| crystal | space group | system | theory | remark | result |
|---|---|---|---|---|---|
| Hg2SnSiAs4 | I-4 | Al dopant on a Hg site (AlHg) (site 2 of 2), 1-in-8 replacement | PBEsol | - | ΔE_sub -0.24 eV |
| YAu8Al2 | C2/m | (110) surface, 12.1 Å film | PBEsol | - | density of states within about 0.2 eV of the Fermi energy 0.350 states/eV per atom |
| V4Cr2Mn3 | P-3m1 | - | SOGGA | - | density of states within about 0.2 eV of the Fermi energy 0.618 states/eV per atom |
| PdPtGe | P63mc | - | PET-OMAD-S (machine-learned potential) | - | second-order elastic constant C44 63.00 GPa; Poisson's ratio (Voigt–Reuss–Hill average) 0.359; v_L (polycrystal) 4.191 km s⁻¹; aggregate shear-wave velocity V_S 1.964 km s⁻¹; Debye temperature from elastic constants 264.1 K |
| MgPbSSe | P-6m2 | Sb substituting for S (next to 6 Mg), 1 in 8 | TASK | - | total spin magnetic moment of the cell 1.017 μ_B; maximum spin magnetic moment on a single atom 0.290 μ_B |
| InAu2SbBi2 | R3m | - | PBEsol | without LO-TO splitting | top zone-centre optical mode 122 cm^-1 |
| Sc6AsS5 | C2/m | (010) surface, d_slab = 16.5 Å | r2SCAN | - | calculated electronic band gap 0.00 eV |
| BaFeNiP2O8 | R3 | - | CHGNet 0.3.0 (machine-learned potential) | - | aggregate shear-wave velocity V_S 2.527 km s⁻¹; Debye temperature from elastic constants 359.0 K |
| TiTaAl4 | Cmcm | - | PBEsol | - | density of states within about 0.4 eV of the Fermi energy 0.441 states/eV per atom |
| Sc5SiS5 | C2/m | Hf substituting for Sc (site 1 of 3), 1 in 20 | r2SCAN | - | ΔE_sub 0.79 eV |
| Nb5Cu | P4/mmm | (110) surface, d_slab = 7.0 Å | r2SCAN | - | density of states within about 0.2 eV of the Fermi energy 1.135 states/eV per atom |
| Sr3Cu4As4 | P-3m1 | neutral Sr vacancy (VSr) (site 2 of 2), relative to the pure elements, supercell of 33 atoms | SevenNet-0 (machine-learned potential) | - | defect formation energy 3.44 eV |
| NaCl-type InP | - | - | MGGAC | - | density of states within about 0.4 eV of the Fermi energy 0.410 states/eV per atom |
| Na3MoCl6 | P-31c | neutral Na vacancy (VNa) (site 1 of 2), 40-atom supercell | r2SCAN | - | avg. 1NN radial relaxation around the defect (+ outward, − inward) -0.002 Å; maximum host-atom displacement 0.093 Å |
| Y4Ga2O | I4/mmm | - | HSE06 | - | calculated electronic band gap 0.00 eV |
| CePd2Al2In6 | C2/m | - | PBEsol | - | spin polarization around the Fermi energy 51.96 %; maximum spin magnetic moment on a single atom 0.836 μ_B; ΔH_mix relative to CePd2Al8 (C2/m) and CePd2In8 (C2/m) 19.50 meV per atom |